When an H atom (neighbours Zn at 1.69 Å (which has 4 O), In at 2.18 Å (5 O); nearest O at 2.27 and 2.44 Å) with the most spin in its sphere at interstitial H (charge 0; as H on metal; nearest metals Zn at 1.7 Å, In at 2.2 Å, Zn at 2.5 Å, Ga at 2.8 Å and In at 3.1 Å) in reduced-density amorphous InGaZnO4 (ρ = 5.24 g cm⁻³) is calculated with HSE06 on r2SCAN geometries (remark: a learned potential made the glass; the structure isn't a minimum in HSE06; this form is never the stable one in HSE06), the integrated s spin density within the atom's PAW sphere is 0.214 electrons.